Simulation summary

| formula | symmetry | case | method | calculated electronic band gap [eV] |
|---|---|---|---|---|
| tetragonal BaPt4In6 | I-42m | (001) surface, 10.0 Å film | HSE06 | 0.00 |